Crystal & Symmetry & System & Functional & Remark & Result \\
\hline
TaC & Fm-3m, cubic & interstitial I atom, I takes a site of C and pushes that atom out, under 1 bar of I2, if no compound forms & RPBE on rescaled r²SCAN geometries & not checked against measurements; the small cell strains the interstitial, raising its energy & base-10 logarithm of the solid solubility of iodine at 100 °C in atoms per matrix atom -194.6; base-10 logarithm of the solid solubility of iodine at 400 °C in atoms per matrix atom -109.9; base-10 logarithm of the solid solubility of iodine at 800 °C in atoms per matrix atom -70.6 \\
CO(ads) on Mo(110) with an initial acetylacetonate coverage of 2.3 per nm² & - & 1.75 nm² cell, acac: acetylacetonate & r²SCAN+rVV10//rev-vdW-DF2 & the same calculation in rev-vdW-DF2 missed its lab check on clean surfaces; the layer has a lower arrangement that the search missed; the clean surface's cell may differ in width & adsorption energy relative to that on the clean surface (positive = destabilized) -0.13 eV \\
hydroxylated m-HfO2(-111) surface (OH coverage: 2.3 nm⁻² terminal, 2.3 nm⁻² bridging) & - & band of the Hf-O stretch of O bonded to two Hf (mixed with the antisymmetric Hf-O stretch of O bonded to four Hf; one mode per cell) at the reacting site after the step O-H* + Hf(OMe)4 → O-Hf(OMe)3* + MeOH, 1.3 nm² cell & PBEsol & the product may have lower forms & average length of the stretching bonds 2.057 Å \\
amorphous In-Ga oxide (In:Ga = 2:1) & - & O atom (neighbours Ga at 2.08 Å (which has 5 O), In at 2.17 Å (4 O), In at 2.25 Å (5 O), In at 2.32 Å (6 O); 3.05 Å from the defect) at an O vacancy (charge +2; the missing O was bonded to 3 In; nearest metals In at 2.3 Å, In at 2.6 Å, Ga at 2.9 Å, In at 3.3 Å and Ga at 3.4 Å) & LAK on r²SCAN geometries & such values missed their lab check; a learned potential made the glass & ¹⁷O NMR quadrupolar coupling parameter C_Q 5.08 MHz; EFG tensor asymmetry 0.78 \\
AlHI* → AlI* + H* on Al/Cu-terminated η2-CuAl(001) (axes b < c < a) & - & - & r²SCAN+rVV10//rev-vdW-DF2 & this method puts whole depositions too far uphill & surface reaction energy ΔE, each adsorbate in its own cell 0.35 eV \\
β-Si3N4(0001) with 6.0 NH2 and 6.0 NH per nm² & - & band of the symmetric N-H stretch of weakly hydrogen-bonded NH2 bonded to Hf and Si (one mode per cell) at the reacting site before the step N-Hf(NH2)(NMe2)2* + NH3 → N-Hf(NH2)2(NMe2)* + HNMe2 (earlier: Hf(NMe2)4 binds at N-H and loses NMe2 as HNMe2, then NH3 replaces the grafted group's NMe2 with NH2, releasing HNMe2), 1.5 nm² cell & PBEsol & such values missed their lab check in r2SCAN+rVV10 & harmonic vibrational frequency 3363 cm⁻¹ \\
a-InGaZnO (In:Ga:Zn = 2:1:1) & - & O atom (bonded to 2 In and 1 Ga; 3.51 Å from the defect) at an O vacancy holding two H (charge 0; as two H on metals; the missing O was bonded to 3 In; nearest metals In at 1.9 Å, In at 2.1 Å, In at 2.3 Å, In at 3.1 Å and Ga at 3.4 Å) & LAK on r²SCAN geometries & such values missed their lab check; a learned potential made the glass & ¹⁷O NMR quadrupolar coupling parameter C_Q 5.17 MHz \\
SiC & P63mc & wurtzite structure, in tension along [0001], other stresses relaxed & r2SCAN & - & volume change at 1% tensile strain 0.9 %; volume change at 2.5% tensile strain 2.2 %; volume change at 5% tensile strain 4.4 %; volume change at 7.5% tensile strain 6.8 %; volume change at 10% tensile strain 9.2 %; volume change at 12.5% tensile strain 11.7 % \\
H-Si(100)(2×1) with one Si-H bond on each dimer atom & - & one impact of a neutral 50 eV Ar atom, incident at 75° from the normal, on a line that passes 1.98 Å from H 1.4 Å above the top and 1.01 Å from H 1.4 Å above the top, slab at 0 K & r²SCAN molecular dynamics & not checked against measurements; a longer run might end differently; one trajectory, not a mean & number of lost slab bonds between the atoms that remain, after relaxing 2; number of bonds newly made in the slab between the atoms left, after relaxation 1 \\
Si substituting for C close to the interface between SiO2 and 4H-SiC(1-100) & - & 0.2 Å into the amorphous SiO2 from interface 2, at a site bonded to 1 O + 3 Si & TASK & one site in one model; one charge is only metastable; its depth differs with its charge; the same calculation in HSE06 missed its lab check & Fermi level above the 4H-SiC VBM at which charge states +2 and +1 have equal formation energy -0.43 eV \\
HI* → H* + I* on CH2CHCH2-precovered Rh(111) (3.0 CH2CHCH2/nm²) & - & 1.01 nm² cell & harmonic transition-state theory on rev-vdW-DF2 & this method missed its lab check on clean surfaces' barriers; any barrier to entering the layer is left out; the saddle is mainly another motion than the bond's breaking & log10 of the reactive sticking probability at 300 °C, assuming no blocking by the layer 0.0 \\
Ni2Al3 & P-3m1, trigonal & free-standing (10-10) slab, 1.8 nm thick,, 16 atomic layers, both faces Al-terminated & r2SCAN & not checked against measurements & excess energy with respect to bulk at 0 K with metallic aluminum as the reference for surplus atoms 0.149 eV atom⁻¹; excess energy per unit nominal surface area at 0 K with metallic aluminum as the reference for surplus atoms 1.59 J m⁻² \\
the reaction CCHCHCHC* → CCHCHCC* + H* on Si-terminated Mo5Si3(110) & - & - & RPBE//rev-vdW-DF2 & the barrier may be too low, as DFT didn't follow the whole path; a much lower path may exist & activation energy (Ea) relative to the adsorbed reactant state 1.44 eV \\
Fe(CO)3(tetrahydrofuran) → Fe(CO)3 + tetrahydrofuran, isolated molecules & - & thf: tetrahydrofuran & PBE0-D3(BJ)//ωB97X-D3(BJ) & not checked against measurements & dissociation energy at 0 K 1.01 eV \\
γ-InSe (R3m) doped with Cd on 2% of the In sites (3.4×10²⁰ cm⁻³) & - & bulk layered crystal, periodic array of neutral dopants, site beside 3 Se and 1 In (in its layer's upper half, along z), at the undoped r2SCAN+rVV10 lattice, site symmetry 3m, no spin-orbit coupling & TASK on r²SCAN+rVV10 geometries & not checked against measurements; another form is close in energy, and other methods may prefer it & hole–dopant coupling strength (RMS matrix element × cell volume, Δk = 0.62 Å⁻¹, 0.27 eV from the VBM) 120 eV Å³ \\
amorphous indium-gallium oxide (3:1 In:Ga) & - & O atom (bonded to 3 In and 1 Ga; 3.24 Å from the defect) at an O vacancy (charge 0; the missing O was bonded to 2 In and 2 Ga; nearest metals Ga at 1.7 Å, In at 2.3 Å, Ga at 2.4 Å, In at 2.5 Å and Ga at 3.5 Å) & r2SCAN & such values missed their lab check; a learned potential made the glass; the structure isn't a minimum in HSE06; it may ionize in a larger cell & ¹⁷O NMR quadrupolar coupling parameter C_Q -3.33 MHz; EFG tensor asymmetry 0.59 \\
dissociation of adsorbed AlH(CH3)2 into adsorbed AlH(CH3) and CH3 on I-precovered, Al-terminated θ-CuAl2(001) (6.8 I/nm²) & - & 1.46 nm² cell & rev-vdW-DF2 & this method missed its lab check on clean surfaces' barriers; the surface itself rearranges; it binds differently on the clean surface & ETS(covered) − ETS(clean), both relative to the gas phase 1.21 eV \\
amorphous indium-zinc oxide (1:1 In:Zn) & - & Zn atom (bonded to 4 O; 3.61 Å from the defect) at interstitial H (charge -1; as H on metal; nearest metals Zn at 1.6 Å, Zn at 1.6 Å, In at 2.9 Å, In at 2.9 Å and In at 3.2 Å) & r2SCAN & not checked against measurements; a learned potential made the glass; usually not the lowest form at this charge; includes a lasting rearrangement of the glass; without the cell's charged background, about 0.2 eV higher per unit of positive charge; with the core hole its sign may differ & initial-state Zn 1s core-level binding energy shift relative to the Zn average in the defect-free film 0.04 eV; Zn 1s binding energy shift in the initial-state approximation, relative to the same atom without the defect -0.31 eV \\
a-In-Sn-Zn-O (In:Sn:Zn = 1:1:1) containing an H_i defect & - & mean over sites, Fermi level at the conduction band minimum, against ½H2 & HSE06 & a learned potential made the glass; not checked against measurements & E_f (q = +1) -1.03 eV; defect formation energy ΔEf(q = -1) with q = -1 limited to hydride geometries 1.45 eV \\
wurtzite GaN with Be on 8.33% of the cation sites and Sn on 8.33% of the cation sites & - & stress-free, one quasi-random Ga40Be4Sn4N48 cell, lowest unconstrained path found for polarization reversal in 48 formula units & LDA & not checked against measurements & barrier height for polarization switching 113.3 meV per formula unit \\
rutile SnO2 & - & Tc replacing Sn, charge 0, spin 3/2, about D2h symmetry, nucleus: O with 1 Tc at 2.02 Å and 2 Sn at 2.07 Å, 2.02 Å from the atom with the most spin, mean of 4 alike & DD-PBE0 on HSE06 geometries & - & isotropic part of the ¹⁷O hyperfine tensor 0.16 MHz; ¹⁷O dipolar hyperfine coupling T (A∥ = a_iso + 2T) -2.91 MHz; ¹⁷O quadrupole coupling constant 6.18 MHz; N↑ − N↓ in the atom's Voronoi cell 0.078 electrons \\
a-InGaZnO (In:Ga:Zn = 4:1:1) & - & Ga atom (with a share of the trapped electrons; neighbours O at 1.86, 1.91 and 1.96 Å; nearest metal In at 2.78 Å; 4.8 Å from the defect) at an O vacancy holding one H (charge -1; as H on metal; the missing O was bonded to 3 In; nearest metals In at 2.0 Å, In at 2.1 Å, In at 2.3 Å, In at 3.1 Å and In at 3.3 Å) & HSE06 ΔSCF on r²SCAN geometries & not checked against measurements; a learned potential made the glass; metals trap two of the electrons, and in HSE06 such forms are almost never as stable as charge +1; includes a lasting rearrangement of the glass; without the cell's charged background, about 0.2 eV higher per unit of positive charge & XPS chemical shift ΔEb of the Ga 2p level relative to its mean in the defect-free film -0.23 eV \\
WN & Pm-3m & interstitial Cl, most stable site, Cl takes a site of N and pushes that atom out, Cl next to 4 W and 8 N, host N displaced off the lattice sites, Cl taken from HCl with release of H2 & r²SCAN+rVV10 on rescaled r²SCAN geometries & not checked against measurements; the lowest interstitial has a host atom off its site, which may take a high barrier to reach; in the undisturbed crystal it would dissolve less, bind to vacancies much more strongly and perhaps move faster & energy of solution ΔE_sol (ZPE not included) 3.80 eV; energy of solution corrected for zero-point vibrations using r2SCAN frequencies 3.82 eV \\
Ti(0001) bearing 7.6 terrace F per nm² & - & etch step *TiF2 + *F → TiF3(g) (the Ti is an adatom, and takes F from the terrace), 1.19 nm² cell & r²SCAN+rVV10 & not checked against measurements; a higher saddle may lie on the way; r2SCAN+rVV10's magnetism here may be an artefact & kinetic barrier 0.94 eV; backward barrier from the adsorbed product state 0.23 eV \\
V_O close to the interface in SiO2/Si(001) model 3 & - & 5.7 Å into the amorphous SiO2 from interface 1, total charge 0, reaction: Si-Si + NH3 → Si-NH2 + H-Si & r²SCAN+rVV10 + transition-state theory with a kT/h prefactor & one path at one site in one model; an end point may not be fully relaxed; may include a change elsewhere in the stack; more than one step, with one saddle converged; not checked against measurements & zero-point-corrected log10 of the reverse reaction rate in s⁻¹ at 125 °C -15.8; zero-point-corrected log10 of the reverse reaction rate in s⁻¹ at 400 °C -3.9 \\
one iridium atom incorporated on the silicon sublattice of NiSi at 5.0 Å below the Ni/Si-terminated (010) face & - & axes b < a < c & RPBE on rescaled rev-vdW-DF2 geometries & the same calculation in rev-vdW-DF2 missed its lab check on pure metals & formation energy of substitutional Ir on the Si site (referenced to the elemental solids) 2.19 eV \\
theta-Al2O3 & - & complex of Hf replacing Al and an interstitial H atom, in its lowest form at each charge & DD-r²SCAN & the supercell may bias an open shell's anisotropy; not checked against measurements & P_min (q = -1, EF at VBM), lowest principal value of the elastic dipole tensor Pij (P > 0 for expansion) 18.4 eV; middle eigenvalue of the elastic dipole tensor, charge state -1, EF at the valence band maximum (positive for lattice expansion) 22.2 eV; P_max(q = -1, EF = E_VBM), largest eigenvalue of the elastic dipole tensor (positive = expansion) 24.0 eV \\
bare GaAs(110) & - & N atom (in N2, which has no bond to the surface; bonded to N; one of 2 alike) of reacted N2O (split into N2 (with no bond to the surface) and O (on Ga)), coverage 0.74 per nm² & PBEsol ΔSCF on r²SCAN+rVV10 geometries & its lab check passed, but had no case like this; other products may be lower; less sure, as electrons probably drifted into a level that the hole pulls down; a charge-transfer final state, so the main line may lie higher & N 1s core ionization energy (relative to the vacuum level of the surface with no adsorbate, calibrated using one experimental peak) 405.99 eV \\
a-InGaZnO (In:Ga:Zn = 1:3:2) & - & Zn atom (bonded to 4 O; 2.48 Å from the defect) at interstitial H (charge +1; as a hydroxyl; nearest metals Zn at 2.5 Å, Zn at 2.5 Å, In at 2.6 Å, In at 2.7 Å and In at 2.8 Å) & LAK on r²SCAN geometries & such values missed their lab check; a learned potential made the glass & ⁶⁷Zn C_Q 21.0 MHz \\
SiH4 adsorbed on the Si-terminated Mo3Si(110) surface precovered with 8.9 Si atoms/nm² & - & 1.35 nm² cell & rev-vdW-DF2 & this method missed its lab check on clean surfaces; it binds differently on the clean surface & adsorption energy relative to that on the clean surface (positive = destabilized) 1.11 eV \\
amorphous SiO2 with a surface F coverage of 4.1 nm⁻² & - & etch step (*O)2SiF2 + NF3(g) → (*O)SiF3 + *ONF2 (NF3 breaking the Si-O back bond), at the Si that starts bonded to F at 1.56, F at 1.58, O at 1.60 and O at 1.61 Å, whose 1.61 Å bond breaks, 1.45 nm² cell & transition-state theory on RPBE//r²SCAN+rVV10 & r2SCAN+rVV10 missed its lab check on barriers; a lower path may exist; one patch of a glass that a learned potential made; one site of one small amorphous model; the surface is metastable, as it has a lower form & log10 reaction rate (s⁻¹ per free site, from gas, 1 Torr, 25 °C) -34.8; log10 reaction rate (s⁻¹ per free site, from gas, 1 Torr, 250 °C) -18.8; log10 reaction rate (s⁻¹ per free site, from gas, 1 Torr, 600 °C) -10.0 \\
CoSi & P213, cubic & interstitial S atom, most stable site, S taken from H2S with release of H2 & PBEsol on rescaled r²SCAN geometries & not checked against measurements; the small cell strains the interstitial, raising its energy & energy of solution ΔE_sol (ZPE not included) 6.66 eV; energy of solution corrected for zero-point vibrations using r2SCAN frequencies 6.61 eV \\